DFT results

IrO2 (P42/mnm), dissolved Sb, rich limits set by the pure elements or spontaneous vacancies, ignoring other compounds
functional: PBEsol on r2SCAN geometries
remark: the same calculation in r2SCAN missed its lab check; this route is in doubt
activation energy for Ir-vacancy-mediated diffusion at equilibrium under Ir-rich conditions, referenced to the most stable site: 7.52 eV
activation energy for Ir-vacancy-mediated diffusion at equilibrium under O-rich conditions, referenced to the most stable site: 4.87 eV